DFT results

(103) tetragonal In2Ba3O6 surface (I4/mmm), terminated by Ba over 2 O, from the bulk band edges by DFT (r2SCAN) -> valence band maximum below the vacuum level 3.38 eV
(01-11) trigonal Ta6Mg3O11 surface (P-3m1), terminated by Ta4O5 over Mg, from the bulk band edges by hybrid DFT (HSE06) -> valence band maximum below the vacuum level 3.93 eV
(11-20) rhombohedral Sc7NiCl12 surface (R-3), terminated by Cl over Cl and Cl, from the bulk band edges by hybrid DFT (HSE06) -> valence band maximum below the vacuum level 4.17 eV
(100) monoclinic La2(HPO3)3·H2O surface (C2/c), terminated by HO over H, from the bulk band edges by hybrid DFT (HSE06) -> valence band maximum below the vacuum level 8.58 eV
(10-10) hexagonal Cs3B6H12Se4Br surface (P6_3mc), terminated by half a layer of H2Br2 over 2 H, from the bulk band edges by hybrid DFT (HSE06) -> valence band maximum below the vacuum level 6.75 eV
(001) Ruddlesden-Popper Al2La2SrO7 surface, terminated by O over La, from the bulk band edges by hybrid DFT (HSE06) -> valence band maximum below the vacuum level 4.84 eV
C28H28Br2Cd2N4O10 (P-1), (101) surface, ending in half a plane of H over H, O, H, half a plane of H and 2 H, from the bulk band edges by hybrid DFT (HSE06) -> valence band maximum below the vacuum level 6.27 eV
(100) tetragonal CdMgS2 surface (P-4m2), terminated by MgS over CdS, from the bulk band edges by hybrid DFT (HSE06) -> valence band maximum below the vacuum level 6.74 eV
(101) tetragonal Ruddlesden-Popper Hf2Sr3O7 surface, terminated by half a layer of Sr over O, Sr and O, from the bulk band edges by hybrid DFT (HSE06) -> valence band maximum below the vacuum level 4.99 eV
Ba5Hf4S13 (I4/mmm), (001) surface, ending in S over Ba, from the bulk band edges by hybrid DFT (HSE06) -> valence band maximum below the vacuum level 4.60 eV
(110) Ruddlesden–Popper Ti2Sr3O7 surface, terminated by half a layer of O over Sr3Ti2O3, from the bulk band edges by DFT (r2SCAN) -> valence band maximum below the vacuum level 6.03 eV
(010) orthorhombic Ag2SO4 surface (Fddd), terminated by 2 O over Ag, from the bulk band edges by hybrid DFT (HSE06) -> valence band maximum below the vacuum level 7.22 eV